DFT results

- La12MgAl3 (P4/mmm): r2SCAN bulk elastic modulus 36 GPa
- SrPtZn₆ (P4/mmm): r2SCAN width of the energy range where the principal components of Re ε differ in sign 0.00 eV, ⟨ε_2^inter⟩ (800–2500 nm) 43
- CaInGe (C2/m): r2SCAN average volume per atom 24.5 Å3/atom
- InV(BF4)F2 (P1): r2SCAN+U+rVV10 E_form -2.67 eV atom⁻¹